First-principles data

Cu2Ga2SSe3 in C2, monoclinic; r2SCAN+D3(BJ)-ATM; hole mass (harmonic mean over directions) 0.288 m_e; energy of mixing from CuGaSe2 and CuGaS2 in the I-42d structure 3.794 meV/atom
Se2Sr3Te in P-3m1, trigonal; DFT-PBEsol; hole mass (harmonic mean over directions) 0.420 m_e; shear modulus (Hill average) 26.48 GPa; Young's modulus (Hill average) 65.60 GPa; elastic constant C11 74.80 GPa; elastic constant C12 21.41 GPa
Ge2PtS3Se3 in Cm, monoclinic; rVV10 (remark: doubtful: the gap is so narrow that the bands may be inverted); hole mass (harmonic mean over directions) 0.358 m_e
H2IRbSe in Pmma, orthorhombic; DFT (r2SCAN); hole mass (harmonic mean over directions) 1.142 m_e
Ag2AlF5 in Immm; r2SCAN+D3(BJ)-ATM (remark: doubtful); hole mass (harmonic mean over directions) 4.694 m_e
AlIn3N6Sc2 in Cmmm, orthorhombic; EV93; hole mass (harmonic mean over directions) 0.550 m_e
F4La3O4Y in I4mm, tetragonal; DFT (r2SCAN); hole mass (harmonic mean over directions) 2.552 m_e; highest zone-centre vibration of the computed cell 558.5 cm⁻¹; energy of mixing from YOF and LaOF in the P4/nmm structure 17.15 meV/atom
Al2MgO6Zn2 in R3m, rhombohedral; DFT (r2SCAN); hole mass (harmonic mean over directions) 1.215 m_e